First-principles data

Within r²SCAN+rVV10, the reaction C4H4N* + H2 → pyrrole + H* at a full inhibitor layer of pyrrole (bound by pyrrole → C4H4N* + ½ H2; 4.0 per nm²) on clean copper (111) surface (1.48 nm² cell) (remark: this method missed its lab check on layers' densities and losses) is found to have an activation barrier (from the adsorbed state) of 0.79 eV, a transition-state energy (relative to the separated reactants) of 0.73 eV, a reaction energy (from the separated reactants to the adsorbed products) of -0.71 eV, a reaction energy (from the separated reactants to the separated products) of 0.36 eV, a reaction energy (from the separated reactants to the separated products, with the surface annealed) of 0.12 eV and a desorption energy of the gaseous product of 1.07 eV.

The etch step *RuOF2 + *F → RuOF3(g) (the Ru is an adatom, and takes F from the terrace) on Ru(0001) with 4.0 F per nm² on its terrace (1.01 nm² cell) was studied in RPBE//r²SCAN+rVV10 (remark: not checked against measurements; other bonds change too), where its activation barrier equals 0.43 eV and its reverse barrier (from the adsorbed products) equals 0.34 eV.

Within ωB97M-V//r²SCAN+rVV10, the reaction Si(nPr)(OMe)3 → Si(nPr)(OMe)2* + OMe* (Si(nPr)(OMe)3 = trimethoxy(propyl)silane) on m-ZrO₂(-111) hydroxylated with 4.5 bridging OH nm⁻² (1.33 nm² cell) (remark: r2SCAN+rVV10 missed its lab check on barriers; includes a rearrangement of the surface) is found to have an activation barrier (from the adsorbed state) of 0.56 eV.

The reaction GeH4(g) → GeH3* + H* (dissociative adsorption) at the two atoms of one dimer (bare Si and bare Si) on clean Si(001)-2×1, strained by −1.5% in its plane (2.29 nm² cell) was studied in HSE06-D3(BJ)//r²SCAN+rVV10 (remark: r2SCAN+rVV10 missed its lab check on barriers), where its activation barrier (from the adsorbed state) equals 0.37 eV, its transition-state energy (relative to the separated reactants) equals -0.18 eV and its reverse barrier equals 2.26 eV.

Within rev-vdW-DF2//r²SCAN+rVV10, the reaction SiMe3(NMe2) → SiMe3* + NMe2* (dissociative adsorption) on clean GaAs(110) (1.35 nm² cell) (remark: r2SCAN+rVV10 missed its lab check on barriers) is found to have an activation barrier (from the adsorbed state) of 1.27 eV, a transition-state energy (relative to the separated reactants) of 0.46 eV, a reverse barrier of 0.82 eV and an overall barrier (largest rise from any state to a later one) of 1.27 eV.

The reaction Ru(dmbd)(CO)3 → Ru(dmbd)(CO)2* + CO (Ru(dmbd)(CO)3 = tricarbonyl(2,3-dimethylbutadiene)ruthenium) on methylated amorphous SiO₂ with 2.8 Si-CH₃/nm² and 1.4 OH/nm² (model of SiOCH) (1.45 nm² cell) was studied in rev-vdW-DF2//r²SCAN+rVV10 (remark: r2SCAN+rVV10 missed its lab check on barriers; one patch of a glass that a learned potential made; the slab may have a lower form), where its activation barrier (from the adsorbed state) equals 1.57 eV and its transition-state energy (relative to the separated reactants) equals 0.98 eV.

Within r²SCAN+rVV10, the reaction H* + H* → H2(g) (recombinative desorption) at two bonded surface atoms (Ge-H and Ge-H) on H-covered Si(110) (1.25 nm² cell) (remark: this method missed its lab check on barriers; a higher saddle may lie on the way; other bonds change too; the surface rearranged as it relaxed) is found to have an activation barrier of 2.49 eV and a reverse barrier (from the adsorbed products) of 1.01 eV.

The reaction O-SiMe2(NMe2)* + H2O → O-SiMe2(OH)* + HNMe2 (co-reactant's ligand exchange; following O-H* + SiMe2(NMe2)2 → O-SiMe2(NMe2)* + HNMe2; the grafted Si is bonded to one O of the surface) on hydroxylated (0001) surface of α-Al₂O₃ with a bridging OH density of 15.3 nm⁻² (1.37 nm² cell) was studied in ωB97M-V//r²SCAN+rVV10 (remark: r2SCAN+rVV10 missed its lab check on barriers), where its activation barrier (from the adsorbed state) equals 1.69 eV, its transition-state energy (relative to the separated reactants) equals 1.07 eV and its reverse barrier (from the adsorbed products) equals 1.93 eV.

The reaction Ru(dmpd)2 → Ru(dmpd)* + dmpd* (Ru(dmpd)2 = bis(2,4-dimethylpentadienyl)ruthenium) on native oxide of molybdenum, modeled as amorphous MoO₃ with 4.1 OH per nm² (1.46 nm² cell) was studied in r²SCAN+rVV10 (remark: this method missed its lab check on barriers; a structure isn't fully relaxed; from a constrained structure, not a true saddle; includes a surface proton's move; its electronic state is in doubt; one patch of a glass that a learned potential made), where its activation barrier (from the adsorbed state) equals 2.49 eV.

The reaction [C6H5N]H* + Hf(NEtMe)4 → [C6H5N]Hf(NEtMe)3* + HNEtMe (Hf(NEtMe)4 = tetrakis(ethylmethylamido)hafnium) at a full inhibitor layer of aniline (bound by aniline + OH* → C6H6N* + H2O; 4.2 per nm²) on amorphous HfO2 with 6.7 OH per nm² (1.19 nm² cell) was studied in optB88-vdW//r²SCAN+rVV10 (remark: not checked against measurements; a higher saddle may lie on the way; an unconfirmed saddle; crowded by its periodic images; one patch of a glass that a learned potential made), where its activation barrier (from the adsorbed state) equals 2.37 eV.

The reaction Ru(PhEt)(Et-chd·H)* + H2 → RuH(PhEt)* + Et-chd·H2 on Cu2O(100) with 5.6 bridging OH per nm² (a model of copper's native oxide), carrying the product of O-H* + Ru(PhEt)(Et-chd) → O-Ru(PhEt)(Et-chd·H)* (1.43 nm² cell) was studied in optB88-vdW//r²SCAN+rVV10 (remark: not checked against measurements; a lower path may exist; a spin crossing wasn't calculated; an unconfirmed saddle; its electronic state is in doubt; the path was followed in a higher electronic state; the saddle may be that of another motion), where its activation barrier (from the adsorbed state) equals 0.86 eV and its transition-state energy (relative to the separated reactants) equals 0.73 eV.

Within PBE0-D3(BJ) on r²SCAN+rVV10 geometries, the reaction Si-N + HF → Si-F + H-N of one molecule with one Si-N bond in amorphous hydrogenated silicon carbonitride (a-SiCN:H) containing 21 at.% hydrogen (Si₄₆N₃₂C₂₆H₂₈ model) (at the bond with the lowest transition state found) (remark: barely checked against measurements; the glass is a bond-switching model; this glass's gap and easiest reactions may be those of defects; probably about 0.2 eV too low, to judge by coupled cluster on molecules) is found to have an activation barrier (from the molecule's lowest state beside the bond) of 0.27 eV.

The reaction NH2* + OctSH → C8H17S* + NH3 (OctSH = 1-octanethiol) on a-Si₃N₄ with an areal density of 4.3 per nm² for NH₂ and 4.3 per nm² for NH (2.33 nm² cell) was studied in optB88-vdW//r²SCAN+rVV10 (remark: r2SCAN+rVV10 missed its lab check on barriers; its edge-sharing tetrahedra may be unusually reactive; one patch of a glass that a learned potential made; the slab has a lower form), where its activation barrier (from the adsorbed state) equals 1.08 eV and its transition-state energy (relative to the separated reactants) equals -0.15 eV.

Within optB88-vdW//r²SCAN+rVV10, the reaction CoCp2 → C10H9Co* + H* (by C-H scission; CoCp2 = bis(cyclopentadienyl)cobalt) at a full inhibitor layer of (dimethylamino)trimethylsilane (bound by SiMe3(NMe2) → SiC5H14N* + ½ H2; 2.0 per nm²) on clean cobalt (0001) surface (1.47 nm² cell) (remark: not checked against measurements; its electronic state is in doubt; the inhibitors move aside, over an unknown barrier) is found to have an activation barrier (from the adsorbed state) of 0.45 eV and a reaction energy (from the separated reactants to the adsorbed products) of -1.03 eV.

Within rev-vdW-DF2//r²SCAN+rVV10, the reaction WF6 → WF5* + F* on clean molybdenum (110) surface (1.12 nm² cell) (remark: r2SCAN+rVV10 missed its lab check on barriers; a higher saddle may lie on the way; a lower path may exist; the adsorbed molecule has a nearly broken bond) is found to have an activation barrier (from the adsorbed state) of 0.59 eV.

Within r²SCAN+rVV10, the etch step *GeF + *O + HF(g) + H2O(g) → *GeF-F + *O-H + H2O(g) (HF splitting its H-F bond over GeF and O, with H2O as the proton's relay) on fluorinated rutile GeO2(110), with 5.6 terminal F and 5.6 bridging F per nm² (1.07 nm² cell) (remark: not checked against measurements; a higher saddle may lie on the way; other bonds change too; sensitive to the slab's thickness) is found to have an activation barrier (from the adsorbed state) of 1.75 eV, a transition-state energy (relative to the separated reactants) of 0.81 eV, a reverse barrier (from an intermediate) of 0.04 eV and an overall barrier (largest rise from any state to a later one, desorption included) of 1.99 eV.

Within ωB97M-V//r²SCAN+rVV10, the reaction H* + H* → H2(g) (recombinative desorption) at the two atoms of one dimer (Ge-H and Ge-H) on H-passivated Si₀.₇₅Ge₀.₂₅(001)-(2×1) strained to the Si lattice constant (−1.0%) (2.36 nm² cell) (remark: r2SCAN+rVV10 missed its lab check on barriers; one random arrangement of the alloy) is found to have an activation barrier of 2.56 eV and a reverse barrier (from the adsorbed products) of 1.01 eV.

The etch step (*Ge)(*GeH)2GeH + H2O(g) + H2O(g) → (*GeH)2GeH(OH) + *GeH + H2O(g) (H2O breaking the Ge-Ge back bond, with a second H2O as the proton's relay) on Ge(110), with one H on each top Ge atom (1.36 nm² cell) was studied in HSE06-D3(BJ)//r²SCAN+rVV10 (remark: r2SCAN+rVV10 missed its lab check on barriers), where its activation barrier (from the adsorbed state) equals 1.93 eV, its transition-state energy (relative to the separated reactants) equals 1.44 eV and its reverse barrier (from the adsorbed products) equals 0.80 eV.

Within r²SCAN+rVV10, the ligand transfer F* + SiCl2(CH3)2 → Cl* + SiFCl(CH3)2, which hands Cl to a top Hf atom (originally bonded to 6 F) on non-crystalline HfF₄ (1.39 nm² cell) (remark: this method missed its lab check on barriers; one site of one small amorphous model) is found to have an activation barrier (from the adsorbed state) of 0.64 eV, a transition-state energy (relative to the separated reactants) of -0.14 eV, a reverse barrier (from the adsorbed products) of 0.90 eV and an overall barrier (largest rise from any state to a later one, desorption included) of 0.75 eV.

Within rev-vdW-DF2//r²SCAN+rVV10, the reaction [C2H5O]* + RuCp2 → C5H5* + [C2H5O]Ru(C5H5) (RuCp2 = bis(cyclopentadienyl)ruthenium) at a full inhibitor layer of ethanol (bound by EtOH → C2H5O* + ½ H2; 6.7 per nm²), less one molecule per cell, on bare TiN(100) (1.78 nm² cell) (remark: not checked against measurements; a lower path may exist; from a constrained structure, not a true saddle; its electronic state is in doubt) is found to have an activation barrier (from the adsorbed state) of 4.85 eV.

Within optB88-vdW//r²SCAN+rVV10, the reaction SiMe3(NMe2) → C5H14NSi* + H* (by C-H scission; SiMe3(NMe2) = (dimethylamino)trimethylsilane) on bare TiC(100) (1.21 nm² cell) (remark: r2SCAN+rVV10 missed its lab check on barriers) is found to have an activation barrier (from the adsorbed state) of 1.12 eV and a transition-state energy (relative to the separated reactants) of 0.02 eV.

The reaction Si-CH3 + H2O → Si-OH + CH4 of one molecule with one Si-CH3 bond in methyl-terminated OSG (SiCOH) with Me/Si ≈ 0.33 (Si₃₀C₁₀O₅₅H₃₀ cell) (at the bond with the lowest transition state found) was studied in r²SCAN+rVV10 (remark: barely checked against measurements; the glass is a bond-switching model; probably about 0.2 eV too low, to judge by coupled cluster on molecules), where its activation barrier (from the molecule's lowest state beside the bond) equals 1.77 eV.

Within HSE06-D3(BJ)//r²SCAN+rVV10, the etch step *Ga + *OH + HCl(g) → *Ga-Cl + H2O(g) (HCl turning OH into H2O) on GaN(10-10) with all top-layer Ga and N atoms singly terminated by OH and H, respectively (0.99 nm² cell) (remark: not checked against measurements; a higher saddle may lie on the way; the saddle covers only a later part of the step) is found to have an activation barrier (from the start of the path) of 0.23 eV, a transition-state energy (relative to the separated reactants) of -0.70 eV and an overall barrier (largest rise from any state to a later one, desorption included) of 0.58 eV.

Within rev-vdW-DF2//r²SCAN+rVV10, the reaction pyridine → C5H5N(H)* (in which the surface's O-H bond parts, with what it took from the surface in brackets) on amorphous Ta2O5 with 4.7 OH per nm² (1.27 nm² cell) (remark: r2SCAN+rVV10 missed its lab check on barriers; from a constrained structure, not a true saddle; one patch of a glass that a learned potential made; the slab has a lower form) is found to have an activation barrier (from the adsorbed state) of 0.20 eV and a transition-state energy (relative to the separated reactants) of -1.11 eV.